DFT results

CrPt2Al in P4/mmm, #123, neutral vacancy on the Cr sublattice, 32-atom cell, from the pure elements by MS1 (remark: doubtful: it includes the strain energy of another functional's geometry) → defect formation enthalpy ΔH_f 1.19 eV
Gd2ZnO4 in C2/m, #12, neutral vacancy on the Zn sublattice, 28-atom cell, from the pure elements by SOGGA (remark: doubtful: it includes the strain energy of another functional's geometry) → defect formation enthalpy ΔH_f 4.54 eV
CaTlTeI in R3m, #160, neutral interstitial I, 28-atom cell, from the pure elements by SevenNet-l3i5 (machine-learned potential) (remark: doubtful: it includes the strain energy of another functional's geometry) → defect formation enthalpy ΔH_f 0.67 eV
double perovskite Sr2InSbO6, neutral vacancy on the In sublattice, 40-atom cell, from the pure elements by MACE-MPA-0 (machine-learned potential) → defect formation enthalpy ΔH_f 6.91 eV
Sc6Cu2O in P2_1/c, #14, neutral vacancy on the Sc sublattice (site 2 of 3), 36-atom cell, from the pure elements by r2SCAN → defect formation enthalpy ΔH_f 2.24 eV
Mn3Pd4Zn in I4/mmm, #139, neutral vacancy on the Mn sublattice (next to 4 Mn and 8 Pd), 32-atom cell, from the pure elements by r2SCAN → defect formation enthalpy ΔH_f 1.90 eV
Cu3SbTe4 in I-42m, #121, neutral vacancy on the Cu sublattice (site 1 of 2), 40-atom cell, from the pure elements by OFR2 (remark: doubtful: it includes the strain energy of another functional's geometry) → defect formation enthalpy ΔH_f 0.47 eV
BePbZn6S8 in Cm, neutral Zn vacancy (site 2 of 6), 32-atom cell, from the pure elements by PET-OMat-S (machine-learned potential) → defect formation enthalpy ΔH_f 3.08 eV
Hf2TaSe3Te3 in P3m1, #156, neutral vacancy on the Hf sublattice (next to 6 Te), 36-atom cell, from the pure elements by r2SCAN+D3(BJ)-ATM (remark: doubtful: it includes the strain energy of another functional's geometry) → defect formation enthalpy ΔH_f 4.51 eV
Fe3Ni in R-3m, #166, neutral vacancy on the Ni sublattice, 32-atom cell, Ni-rich by r2SCAN → defect formation enthalpy ΔH_f 2.11 eV
Ga2TeS, neutral Ga-on-S antisite defect in a sheet, 48-atom cell, from the pure elements by r2SCAN+SOC (remark: doubtful: it includes the strain energy of another functional's geometry) → defect formation enthalpy ΔH_f 2.63 eV
BiSBr in P2_1/m, #11, neutral vacancy on the Bi sublattice, 24-atom cell, from the pure elements by r2SCAN+D3(BJ) → defect formation enthalpy ΔH_f 3.32 eV
ScCu9Al2 in C2/m, neutral Al-on-Cu antisite (7-fold site), 36-atom cell, from the pure elements by PET-OMAD-S (machine-learned potential) → defect formation enthalpy ΔH_f -0.64 eV
Ti3AgAl4 in P2/m, neutral Al vacancy (next to 2 Ag, 4 Al and 6 Ti), 32-atom cell, from the pure elements by HSE06 (remark: doubtful: it includes the strain energy of another functional's geometry) → defect formation enthalpy ΔH_f 2.63 eV
La2ScPt3Si4 in P-4m2, #115, neutral Sc-on-Pt antisite defect (4-fold site), 30-atom cell, from the pure elements by HSE06 (remark: doubtful: it includes the strain energy of another functional's geometry) → defect formation enthalpy ΔH_f 1.68 eV
YGa2Sb in P4/mmm, #123, neutral vacancy on the Y sublattice, 32-atom cell, from the pure elements by r2SCAN+D3(BJ)+SOC (remark: doubtful: it includes the strain energy of another functional's geometry) → defect formation enthalpy ΔH_f 2.89 eV
SnGe5Si2 in Pmm2, #25, neutral vacancy on the Sn sublattice, 32-atom cell, from the pure elements by LDA (remark: doubtful: it includes the strain energy of another functional's geometry) → defect formation enthalpy ΔH_f 2.75 eV
Pd14CuBi in Amm2, #38, neutral vacancy on the Pd sublattice (site 3 of 7), 32-atom cell, from the pure elements by HSE06 (remark: doubtful: it includes the strain energy of another functional's geometry) → defect formation enthalpy ΔH_f 1.16 eV
TaMoIr2 in P4/mmm, #123, neutral vacancy on the Ta sublattice, 32-atom cell, from the pure elements by PET-OMAD-S (machine-learned potential) → defect formation enthalpy ΔH_f 4.13 eV
Pt2Ni3Al5 in P4/mmm, #123, neutral vacancy on the Ni sublattice (8-fold site), 40-atom cell, from the pure elements by PET-OMat-S (machine-learned potential) → defect formation enthalpy ΔH_f 1.03 eV
BaCu2In in R-3m, #166, neutral O at an interstitial site, 32-atom cell, from the pure elements by BEEF-vdW (remark: doubtful: it includes the strain energy of another functional's geometry) → defect formation enthalpy ΔH_f -3.72 eV
Sc3FeIn3Ge2 in P31m, #157, neutral Sc-on-Ge antisite defect, 27-atom cell, from the pure elements by PBEsol → defect formation enthalpy ΔH_f 3.15 eV
Nb3Te5 in P1, neutral Te vacancy (site 7 of 10), 32-atom cell, Te-rich by r2SCAN → defect formation enthalpy ΔH_f 2.94 eV
Au5Ag7 in Pmm2, #25, neutral vacancy on the Ag sublattice (site 4 of 5), 36-atom cell, Ag-rich by PBEsol → defect formation enthalpy ΔH_f 0.99 eV
Co2AgAl3 in P4/mmm, #123, neutral Al-on-Co antisite defect, 24-atom cell, from the pure elements by PBEsol → defect formation enthalpy ΔH_f 1.87 eV
Ca2Cu4GaSi3 in P-4m2, #115, neutral vacancy on the Ca sublattice, 30-atom cell, from the pure elements by PBEsol → defect formation enthalpy ΔH_f 3.79 eV
Ta3VCr7Al in P3m1, #156, neutral vacancy on the Cr sublattice (site 1 of 3), 36-atom cell, from the pure elements by GAM (remark: doubtful: it includes the strain energy of another functional's geometry) → defect formation enthalpy ΔH_f 3.82 eV
In3Al4AsSb6 in R3m, #160, neutral vacancy on the In sublattice (next to 1 As and 3 Sb), 42-atom cell, from the pure elements by r2SCAN+D3(BJ) (remark: doubtful: it includes the strain energy of another functional's geometry) → defect formation enthalpy ΔH_f 2.51 eV
Mg2Cd3Zn3O8 in Pm, #6, neutral vacancy on the O sublattice (site 2 of 8), 32-atom cell, from the pure elements by LDA (remark: doubtful: it includes the strain energy of another functional's geometry) → defect formation enthalpy ΔH_f 3.94 eV
BaMg4Ge3 in P4/mmm, #123, neutral interstitial Ge, 32-atom cell, from the pure elements by MACE-MPA-0 (machine-learned potential) → defect formation enthalpy ΔH_f 0.99 eV
RbHS in Cmcm, #63, neutral vacancy on the Rb sublattice, 24-atom cell, from the pure elements by MS0 (remark: doubtful: it includes the strain energy of another functional's geometry) → defect formation enthalpy ΔH_f 3.96 eV
Ti3TaCo8 in R3m, #160, neutral vacancy on the Co sublattice (site 4 of 4), 36-atom cell, from the pure elements by r2SCAN (remark: doubtful) → defect formation enthalpy ΔH_f 2.04 eV